Calculated properties

With PET-MAD-S 1.6 (machine-learned potential), we obtain for ordered CsCd0.5Zn0.5F3 (Fm-3m, cubic) a bulk modulus of 69 GPa.
With r²SCAN, we obtain for KTlCl2 (R-3m, rhombohedral) a bulk modulus of 21 GPa.
Calculations on GaLuO3 (Cmcm) with SevenNet-0 (machine-learned potential) yield a bulk modulus of 183 GPa.
Calculations on V2Al (Fmmm, orthorhombic) with HSEsol yield a bulk modulus of 182 GPa.
Calculations on MgCu2SiSSe3 (P1) (P1 order with 50% unlike pairs) with GGA-PBEsol yield a bulk modulus of 70 GPa.
With MEAM (force field), we obtain for CoPd5 (Cmmm, orthorhombic) a bulk modulus of 233 GPa.
Calculations on NbCo4Pt (F-43m, cubic) with GGA-PBEsol yield a bulk modulus of 231 GPa.
With GGA-PBEsol, we obtain for In2GaPSb2 (I-4m2) a bulk modulus of 52 GPa.
Calculations on CoPt2Ni3Si6 (P4mm, tetragonal) with MACE-MPA-0 (machine-learned potential) yield a bulk modulus of 193 GPa.
With DFT-LDA, we obtain for LiNbRuGe (F-43m) a bulk modulus of 193 GPa.
With r²SCAN, we obtain for ordered MgTe0.2Se0.8 (Immm, orthorhombic) a bulk modulus of 63 GPa.
With r²SCAN, we obtain for Cd3P2O8 (P-1) a bulk modulus of 69 GPa.
With SOGGA11, we obtain for CsCl-type ThBi a bulk modulus of 81 GPa.
With GGA-PBEsol, we obtain for MnPtAl (P63/mmc, hexagonal) a bulk modulus of 157 GPa.
With PET-MAD-S 1.6 (machine-learned potential), we obtain for Cd2LaInSi (I4mm, tetragonal) a bulk modulus of 69 GPa.
Calculations on ZrNb2Si2C5 (P3m1, trigonal) (P3m1 configuration, 30% heteroatomic pairs) with PET-OMat-S (machine-learned potential) yield a bulk modulus of 171 GPa.
With HSE, we obtain for SrMgPd2Zn (I-4m2) a bulk modulus of 62 GPa.
Calculations on CaLiP (P63/mmc, hexagonal) with PET-OMat-S (machine-learned potential) yield a bulk modulus of 50 GPa.
Calculations on ordered TiW0.5Mo0.5C2 (C2/m, monoclinic) with GGA-PBEsol yield a bulk modulus of 323 GPa.
With PET-OMAD-S (machine-learned potential), we obtain for LaCu2Si (Cmcm, orthorhombic) a bulk modulus of 88 GPa.
With GGA-PBEsol, we obtain for HfTi3P2 (I4mm) a bulk modulus of 167 GPa.
With PET-OMAD-S (machine-learned potential), we obtain for Ta4ZnPbC2 (P-6m2) a bulk modulus of 167 GPa.
With GGA-PBEsol, we obtain for ordered CdS0.25Se0.5Te0.25 (I-42m, tetragonal) a bulk modulus of 52 GPa.
With SevenNet-l3i5 (machine-learned potential), we obtain for Ba2SrI6 (P-62m) a bulk modulus of 23 GPa.